## ZnO (zinc oxide), As-for-O substitution (As_O), -1 charge state, 1 × 10²⁰ defects per cm³, excluding phonon scattering by free carriers
HSE06 (partly with r²SCAN force constants) + T-matrix and Boltzmann transport results
remark: the same calculation in r2SCAN missed its lab check on dopants that give free carriers
average mass-only phonon-defect scattering rate at 1.5 THz: 0.72 ns⁻¹
average mass-only phonon-defect scattering rate at 2 THz: 2.7 ns⁻¹
average mass-only phonon-defect scattering rate at 3 THz: 17 ns⁻¹
average mass-only phonon-defect scattering rate at 4 THz: 9.7 ns⁻¹

## one Y atom on a defect-free, freestanding hexagonal SiO₂ bilayer
RPBE on r²SCAN+rVV10 geometries results
remark: the same calculation in r2SCAN+rVV10 missed its lab check
−ΔE_ads at the most stable site, relative to the free atom: 0.84 eV

## conversion of MoO₂(NH)Cl* and H* to MoO₂(NH)* and HCl* on the mixed Mo–N termination of β-Mo₂N(001)
rev-vdW-DF2 results
remark: this method puts whole depositions too far uphill; the program warned about an electronic state
reaction energy with each species adsorbed separately: 2.12 eV

## cubic RuAl (ruthenium aluminide) (Pm3̄m, cubic), freestanding 1.9-nm-thick (110)-oriented thin film, 9 atomic layers thick, top surface covered by an ordered fluorine overlayer at 7.9 atoms nm⁻²
RPBE on rescaled r²SCAN geometries results
remark: this method missed its lab check on elements' work functions
(Φ_top + Φ_bottom)/2: 4.77 eV

## amorphous In-Ga-Zn-O (In:Ga:Zn = 1:1:4), In atom (neighbours O at 2.10, 2.11, 2.12, 2.16 and 2.20 Å; nearest metal Zn at 3.03 Å; 5.16 Å from the defect) at an O vacancy (charge +1; the missing O was bonded to 1 In, 1 Ga and 2 Zn; nearest metals Ga at 1.8 Å, Zn at 2.0 Å, In at 2.5 Å, Zn at 2.6 Å and Ga at 3.2 Å)
r2SCAN meta-GGA results
remark: a learned potential made the glass; this form is never the stable one in HSE06
s contribution to the local spin moment in the PAW sphere: 0.001 electrons
p-orbital spin population in the atom's PAW sphere: 0.001 electrons
spin-up minus spin-down d occupation in the atom's PAW sphere: 0.001 electrons

## c-indium oxide, Ga-vacancy pair (Ga_In–V_In), -3 charge state, at the In site coordinated by 6 O (2.18 Å) and the one coordinated by 6 O (2.13–2.23 Å)
r2SCAN meta-GGA results
remark: such values missed their lab check, which had only other elements
initial-state In 3d core-level binding energy shift relative to the pristine crystal for an atom 2.6 Å from the defect center: -1.24 eV
initial-state In 3d core-level binding energy shift relative to the pristine crystal for an atom 3.0 Å from the defect center: -1.20 eV
initial-state In 3d core-level shift (CLS) in binding energy vs. pristine bulk, mean over 2 atoms 3.8 Å from the defect centre: -1.23 eV
initial-state In 3d core-level binding energy shift relative to the pristine crystal for an atom 4.5 Å from the defect center: -1.24 eV

## gas-phase dissociative electron attachment e⁻ + VO(OiPr)3 → VO(OiPr)2⁻ + OiPr
B2GP-PLYP-D3(BJ)//ωB97X-D3(BJ) results
remark: not checked against measurements
minimum energy thermochemically required for the reaction at 0 K: 3.36 eV

## gas-phase dissociation GaEtCl2⁻ → GaEtCl⁻ + Cl
ωB97M-V//ωB97X-D3(BJ) results
remark: not checked against measurements
energy of dissociation at 0 K: 3.62 eV